Calculated properties

With DFT (r2SCAN), we obtain for CaMg₁₁Rh (C2/m) a volume-normalised absorption cross-section of a small spherical particle in water over 400–700 nm of 15 μm²/μm³ and a volume-normalised absorption cross-section of a small spherical particle in water over 700–1350 nm of 3.1 μm²/μm³. Calculations on Ag₃SnTe₂ (C2/m) with r2SCAN+rVV10 yield a shortest Ag–Te distance of 2.73 Å and a shortest Ag–Sn distance of 2.74 Å. With DFT (r2SCAN), we obtain for Sr₂MgAu₄Si₃ (P-4m2) a reflectivity (450 nm) of 48 %, a reflectivity (550 nm) of 54 %, a reflectivity (633 nm) of 52 % and a reflectivity (650 nm) of 51 %. With r2SCAN+U, we obtain for TiVO4 (C2221) a volume of 11.2 Å^3/atom. With DFT (r2SCAN), we obtain for RbPtO2 (Cmcm) an abs(m_spin) on Pt (SOC) of 0.24 μ_B and an abs(m_spin) on O (SOC) of 0.19 μ_B. With DFT (r2SCAN), we obtain for YPd4AuAl2 (I4/mmm) a mean interband ε″ (800–2500 nm) of 31. Calculations on Sr₃RhZn (Pmmn) with DFT (r2SCAN) yield an absorptive part of the interband relative permittivity at 0.5 eV of 42, an absorptive part of the interband relative permittivity at 0.75 eV of 25, an absorptive part of the interband relative permittivity at 1 eV of 19, an absorptive part of the interband relative permittivity at 1.25 eV of 16, an absorptive part of the interband relative permittivity at 1.5 eV of 14 and an absorptive part of the interband relative permittivity at 2 eV of 13. With DFT (r2SCAN), we obtain for TaCu4Zn5 (P4/mmm) a mean atoms-in-molecules (AIM) basin volume for Ta of 16.6 Å³, a mean atoms-in-molecules (AIM) basin volume for Cu of 12.7 Å³ and a mean atoms-in-molecules (AIM) basin volume for Zn of 12.7 Å³. Calculations on La₂Ni₄AsP₃ (P-4m2) with DFT (r2SCAN) yield a volume-normalised absorption cross-section of a small spherical particle in water over 400–700 nm of 16 μm²/μm³ and a volume-normalised absorption cross-section of a small spherical particle in water over 700–1350 nm of 7.6 μm²/μm³. With DFT (r2SCAN), we obtain for Ca₆N₃ICl₂ (P-3m1) an average Ca Bader charge of 1.45 e, an average N Bader charge of -2.04 e, an average I Bader charge of -0.82 e and an average Cl Bader charge of -0.87 e. With DFT (r2SCAN), we obtain for MgTa₄Pt₅ (P4/mmm) an electric field gradient (EFG) Vzz at magnesium nuclei of 0.11 ×10²¹ V/m², a Mg-site field-gradient asymmetry parameter of 0.00, a Mg NQCC (absolute value) of 0.511 MHz and a maximum magnesium nuclear quadrupole resonance (NQR) frequency of 0.153 MHz. With r2SCAN+rVV10 shifted to the HSE06 gap, we obtain for C₁₆H₁₄N₄NiO₆S₄ (P-1) a n (λ = 589 nm, E at 12° to a) of 1.67, a RI at 589 nm (22° from the c axis) of 1.99 and an index of refraction at 22° to the b-axis for a wavelength of 589 nm of 2.55. With r2SCAN+U, we obtain for Nd₅Mn₂O₁₂ (C2/m) an E_form of -3.09 eV per atom. With r2SCAN+rVV10 shifted to the HSE06 gap, we obtain for Ca₃OTe₂ (C2/c) an index of refraction along b at a wavelength of 589 nm of 2.39, a n (λ = 589 nm, E at 34° to a) of 2.43 and a RI at 589 nm (38° from the c axis) of 2.46. Calculations on olivine MgCoSiO₄ with r2SCAN+U yield a second-order elastic constant C44 of 73.3 GPa, a second-order elastic constant C55 of 70.0 GPa and a second-order elastic constant C66 of 52.3 GPa. Calculations on Ta2S (Pbcm) with DFT (r2SCAN) yield a mean atoms-in-molecules (AIM) basin volume for Ta of 16.6 Å³ and a mean atoms-in-molecules (AIM) basin volume for S of 19.5 Å³. With DFT (r2SCAN), we obtain for Cr₆GaAl (Pm-3) a volume of 14.4 Å^3/atom. With DFT (r2SCAN), we obtain for La₃BS₆ (Cmc2₁) a hull distance of 78 meV atom⁻¹, an E_coh of 5.53 eV per atom and a ρ_calc of 4.15 g/cc. Calculations on Pt₅Cu (C2/m) with DFT (r2SCAN) yield a second-order elastic constant C11 of 315 GPa, a second-order elastic constant C12 of 211 GPa, a second-order elastic constant C13 of 214 GPa, a second-order elastic constant C22 of 381 GPa, a second-order elastic constant C23 of 177 GPa and a second-order elastic constant C33 of 381 GPa. With DFT (r2SCAN), we obtain for Ta₅AlB₂ (I4/mcm) a reflectivity (450 nm) of 46 %, a reflectivity (550 nm) of 49 %, a reflectivity (633 nm) of 51 % and a reflectivity (650 nm) of 51 %. Calculations on Cs₂Ba₂NpO₆ (C2/m) with DFT (r2SCAN) yield an electron effective mass me* along the a direction of 16 mₑ, an electron effective mass perpendicular to the ab plane of 29 mₑ and an electron effective mass me* along the b direction of 36 mₑ. Calculations on Sc₂MgIr₄Ga (P4/mmm) with DFT (r2SCAN) yield a reflectivity (450 nm) of 42 %, a reflectivity (550 nm) of 58 %, a reflectivity (633 nm) of 61 % and a reflectivity (650 nm) of 61 %. Calculations on Y₃RhAg₂In₃ (P-62m) with DFT (r2SCAN) yield an absorptive part of the interband relative permittivity at 3 eV of 10 and an absorptive part of the interband relative permittivity at 5 eV of 6.3. With r2SCAN+rVV10, we obtain for CsNaPbS₂ (C2/m) an electron DOS effective mass of 1.4 mₑ, a conduction-band effective DOS at 300 K of 4.2e+19 cm⁻³, a gap to the next-higher conduction band of 0.59 eV, a hole eff. mass of 3.9 mₑ, a density of states effective mass of holes of 8.4 mₑ and an effective valence band density of states (300 K) of 6.1e+20 cm⁻³.